DFT results

Compound  System  Functional  Remark  Result
the gas-phase dissociative electron attachment e⁻ + YCl3(OH2) → YCl3⁻ + H2O  -  PBE0-D3(BJ)//ωB97X-D3(BJ)  not checked against measurements  E_th (thermochemical, 0 K) -0.40 eV
methylated amorphous SiO2 with 2.8 × 10¹⁴ Si-CH3/cm² and 1.4 × 10¹⁴ OH/cm² (SiOCH model)  reaction O-H* + RuCp2 → O-Ru(C5H5)* + CpH (RuCp2 = bis(cyclopentadienyl)ruthenium) at a full inhibitor layer of bis(dimethylamino)dimethylsilane (bound by SiMe2(NMe2)2 + H* → SiC4H12N* + C2H7N; 0.7 per nm²), lateral cell area: 1.45 nm²  r2SCAN+rVV10  not checked against measurements; one patch of a glass that a learned potential made; the slab may have a lower form  saddle-point energy relative to the isolated reactants 1.90 eV; activation barrier relative to the adsorbed state 2.52 eV; TS energy on the inhibited surface relative to that on the uninhibited surface, each at its best site 0.55 eV; ΔE, separated reactants → adsorbed products 1.05 eV; reaction energy to the fully separated products, referenced to the separated reactants 2.62 eV
rock salt Ga0.75Sc0.25N with Y on 4.17% of the cation sites  stress-free, one quasi-random Ga34Sc12Y2N48 cell  HSE06 on r2SCAN+rVV10 geometries  this method missed its lab check  calculated band-gap energy (counting any defect levels) 2.54 eV
amorphous MoO3, OH coverage 4.1 nm⁻² (native MoOx model)  tricarbonyl(2,3-dimethylbutadiene)ruthenium adsorbed, lateral cell area: 1.46 nm²  transition-state theory on r2SCAN+rVV10  not checked against measurements; an electron probably moves on adsorption; one patch of a glass that a learned potential made  E_a(molecular desorption, 250 °C) in the Arrhenius rate law 0.85 eV; log₁₀ of the Arrhenius prefactor for desorption of the intact molecule, in s⁻¹, at 250 °C 18.6; log10 of the rate constant for non-dissociative desorption in s⁻¹ at 150 °C 8.4; log10 of the rate constant for non-dissociative desorption in s⁻¹ at 250 °C 10.4; log10 of the rate constant for non-dissociative desorption in s⁻¹ at 350 °C 11.7; log10 of the rate constant for non-dissociative desorption in s⁻¹ at 450 °C 12.6